Within r2SCAN meta-GGA, NbNiSi in Imma is found to have a lattice constant a of 4.773 Å, a lattice constant b of 4.890 Å, a lattice constant c of 6.672 Å, a density of 7.663 g/cm³ and a mean distance to the nearest neighbour of 2.512 Å.
PdPt₇ in Fm-3m, no. 225 (3 GPa) was studied in r2SCAN meta-GGA, where its lattice constant a equals 7.846 Å, its density equals 20.24 g/cm³, its mean distance to the nearest neighbour equals 2.774 Å, its shortest distance from Pd to its first shell of neighbours equals 2.774 Å, its longest distance from Pd to its first shell of neighbours equals 2.774 Å and its change in volume equals -1.109 %.